First-principles data

At the transition-state theory with Eckart tunneling on ωB97M-V//ωB97X-D3(BJ) level, the gas-phase reaction Hf(N(CH3)2)3Cp + cyclo[NHSiH2NHSiH2] → Hf(NHSiH2NHSiH2(cyclo[CHCHCHCHCH]))(N(CH3)2)3 (second reactant: a molecular model of a silazane ring of two Si; surface modeled: silicon nitride) (remark: not checked against measurements; another of the model's groups binds in the highest saddle, which may lie too low; a structure keeps a stray imaginary mode; part of the path wasn't followed, so the barrier may be higher) shows a log10 of the high-pressure-limit rate constant (cm³ molecule⁻¹ s⁻¹) at 100 °C of -26.5, a log10 of the high-pressure-limit rate constant (cm³ molecule⁻¹ s⁻¹) at 200 °C of -24.4, a log10 of the high-pressure-limit rate constant (cm³ molecule⁻¹ s⁻¹) at 300 °C of -23.0 and a log10 of the high-pressure-limit rate constant (cm³ molecule⁻¹ s⁻¹) at 400 °C of -22.0.

According to transition-state theory with Eckart tunneling on r²SCAN-D4//ωB97X-D3(BJ), the gas-phase protolysis Al(CH3CH(CH3)O)(CH3)I + HI → Al(CH3CH(CH3)O)I2 + CH4 (remark: the same calculation in ωB97M-V missed its lab check on rates) has a log10 of the high-pressure-limit rate constant (cm³ molecule⁻¹ s⁻¹) at 100 °C of -15.8, a log10 of the high-pressure-limit rate constant (cm³ molecule⁻¹ s⁻¹) at 200 °C of -15.5, a log10 of the high-pressure-limit rate constant (cm³ molecule⁻¹ s⁻¹) at 300 °C of -15.2 and a log10 of the high-pressure-limit rate constant (cm³ molecule⁻¹ s⁻¹) at 400 °C of -15.0.

According to transition-state theory with Eckart tunneling on CCSD(T)//ωB97X-D3(BJ), the gas-phase conversion of MoF$_6$ to MoBrF$_5$ via protonolysis by HBr with release of HF (remark: the same calculation in ωB97M-V missed its lab check on rates; part of the path wasn't followed, so the barrier may be higher; its basis overbinds saddles with such heavy atoms, so the barrier is probably too low) has a log10 of the high-pressure-limit rate constant (cm³ molecule⁻¹ s⁻¹) at 100 °C of -26.8, a log10 of the high-pressure-limit rate constant (cm³ molecule⁻¹ s⁻¹) at 200 °C of -23.8, a log10 of the high-pressure-limit rate constant (cm³ molecule⁻¹ s⁻¹) at 300 °C of -21.8 and a log10 of the high-pressure-limit rate constant (cm³ molecule⁻¹ s⁻¹) at 400 °C of -20.4.

According to transition-state theory with Eckart tunneling on PW6B95-D3(BJ)//ωB97X-D3(BJ), the Si(CH$_3$)$_3$ + CH$_3$Cl abstraction channel of the gas-phase SiCl(CH$_3$)$_3$ + CH$_3$ reaction has a log10 of the high-pressure-limit rate constant (cm³ molecule⁻¹ s⁻¹) at 100 °C of -33.2, a log10 of the high-pressure-limit rate constant (cm³ molecule⁻¹ s⁻¹) at 200 °C of -28.9, a log10 of the high-pressure-limit rate constant (cm³ molecule⁻¹ s⁻¹) at 300 °C of -26.0 and a log10 of the high-pressure-limit rate constant (cm³ molecule⁻¹ s⁻¹) at 400 °C of -24.0.

According to transition-state theory with Eckart tunneling on PBE0-D3(BJ)//ωB97X-D3(BJ), the gas-phase conversion of Pt(NH$_2$)$_2$F$_4$ to Pt(NH$_2$)$_3$F$_3$ via protonolysis by NH$_3$ with release of HF (remark: the same calculation in ωB97M-V missed its lab check on rates; spin-contaminated; a species has a lower, rearranged form; part of the path wasn't followed, so the barrier may be higher) has a log10 of the high-pressure-limit rate constant (cm³ molecule⁻¹ s⁻¹) at 100 °C of -24.4, a log10 of the high-pressure-limit rate constant (cm³ molecule⁻¹ s⁻¹) at 200 °C of -22.3, a log10 of the high-pressure-limit rate constant (cm³ molecule⁻¹ s⁻¹) at 300 °C of -21.0 and a log10 of the high-pressure-limit rate constant (cm³ molecule⁻¹ s⁻¹) at 400 °C of -20.0.

According to transition-state theory with Eckart tunneling on r²SCAN-D4//ωB97X-D3(BJ), the homogeneous gas-phase reaction of the Nb(N(CH$_3$)$_2$)5 precursor with Si$_2$H$_6$ (silylated product Nb(N(CH$_3$)$_2$)4(SiH$_3$), byproduct SiH$_3$N(CH$_3$)$_2$) (remark: not checked against measurements) has a log10 of the high-pressure-limit rate constant (cm³ molecule⁻¹ s⁻¹) at 100 °C of -33.4, a log10 of the high-pressure-limit rate constant (cm³ molecule⁻¹ s⁻¹) at 200 °C of -29.9, a log10 of the high-pressure-limit rate constant (cm³ molecule⁻¹ s⁻¹) at 300 °C of -27.6 and a log10 of the high-pressure-limit rate constant (cm³ molecule⁻¹ s⁻¹) at 400 °C of -26.0.

According to transition-state theory with Eckart tunneling on r²SCAN-D4//ωB97X-D3(BJ), the gas-phase reaction WOCl$_4$ + CH$_3$C(O)OH → WO(CH$_3$C(O)O)Cl$_3$ + HCl (remark: the same calculation in ωB97M-V missed its lab check on rates; overstated, as the saddle lies below the reactants) has a log10 of the high-pressure-limit rate constant (cm³ molecule⁻¹ s⁻¹) at 100 °C of -12.7, a log10 of the high-pressure-limit rate constant (cm³ molecule⁻¹ s⁻¹) at 200 °C of -13.1, a log10 of the high-pressure-limit rate constant (cm³ molecule⁻¹ s⁻¹) at 300 °C of -13.3 and a log10 of the high-pressure-limit rate constant (cm³ molecule⁻¹ s⁻¹) at 400 °C of -13.4.

At the transition-state theory with Eckart tunneling on r²SCAN-D4//ωB97X-D3(BJ) level, the gas-phase ligand exchange AlF3 + SiH(CH3)3 → AlHF2 + SiF(CH3)3 (remark: not checked against measurements) shows a log10 of the high-pressure-limit rate constant (cm³ molecule⁻¹ s⁻¹) at 100 °C of -14.8, a log10 of the high-pressure-limit rate constant (cm³ molecule⁻¹ s⁻¹) at 200 °C of -14.7, a log10 of the high-pressure-limit rate constant (cm³ molecule⁻¹ s⁻¹) at 300 °C of -14.6 and a log10 of the high-pressure-limit rate constant (cm³ molecule⁻¹ s⁻¹) at 400 °C of -14.5.

At the transition-state theory with Eckart tunneling on r²SCAN-D4//ωB97X-D3(BJ) level, the gas-phase oxidative addition Ru(cod)(CO)2 + H2O → RuH(cod)(OH)(CO)2 (cod: 1,5-cyclooctadiene) (remark: the same calculation in ωB97M-V missed its lab check on rates; may be far slower at low pressure) shows a log10 of the high-pressure-limit rate constant (cm³ molecule⁻¹ s⁻¹) at 100 °C of -24.3, a log10 of the high-pressure-limit rate constant (cm³ molecule⁻¹ s⁻¹) at 200 °C of -22.2, a log10 of the high-pressure-limit rate constant (cm³ molecule⁻¹ s⁻¹) at 300 °C of -20.8 and a log10 of the high-pressure-limit rate constant (cm³ molecule⁻¹ s⁻¹) at 400 °C of -19.8.

According to transition-state theory with Eckart tunneling on PW6B95-D3(BJ)//ωB97X-D3(BJ), the gas-phase conversion of VOCl$_3$ to VO(CH$_3$O)Cl$_2$ via protonolysis by CH$_3$OH with release of HCl (remark: the same calculation in ωB97M-V missed its lab check on rates) has a log10 of the high-pressure-limit rate constant (cm³ molecule⁻¹ s⁻¹) at 100 °C of -19.8, a log10 of the high-pressure-limit rate constant (cm³ molecule⁻¹ s⁻¹) at 200 °C of -18.6, a log10 of the high-pressure-limit rate constant (cm³ molecule⁻¹ s⁻¹) at 300 °C of -17.8 and a log10 of the high-pressure-limit rate constant (cm³ molecule⁻¹ s⁻¹) at 400 °C of -17.2.

At the transition-state theory with Eckart tunneling on ωB97M-V//ωB97X-D3(BJ) level, the gas-phase oxidative-addition pathway from Ru(CO)$_3$ + GeH$_4$ to RuH(GeH$_3$)(CO)$_3$ (remark: this method missed its lab check on rates; in ωB97M-V at 300 °C it's limited by collisions, so only an upper bound; overstated, as the saddle lies below the reactants; may be far slower at low pressure) shows a log10 of the high-pressure-limit rate constant (cm³ molecule⁻¹ s⁻¹) at 100 °C of -9.5, a log10 of the high-pressure-limit rate constant (cm³ molecule⁻¹ s⁻¹) at 200 °C of -9.5, a log10 of the high-pressure-limit rate constant (cm³ molecule⁻¹ s⁻¹) at 300 °C of -9.4 and a log10 of the high-pressure-limit rate constant (cm³ molecule⁻¹ s⁻¹) at 400 °C of -9.4.

At the transition-state theory with Eckart tunneling on ωB97M-V//ωB97X-D3(BJ) level, the gas-phase insertion NbH3Cp2 + SiCl2 → NbH2(SiHCl2)Cp2 (remark: this method missed its lab check on rates; overstated, as the saddle lies below the reactants; may be far slower at low pressure) shows a log10 of the high-pressure-limit rate constant (cm³ molecule⁻¹ s⁻¹) at 100 °C of -11.2, a log10 of the high-pressure-limit rate constant (cm³ molecule⁻¹ s⁻¹) at 200 °C of -12.0, a log10 of the high-pressure-limit rate constant (cm³ molecule⁻¹ s⁻¹) at 300 °C of -12.6 and a log10 of the high-pressure-limit rate constant (cm³ molecule⁻¹ s⁻¹) at 400 °C of -13.0.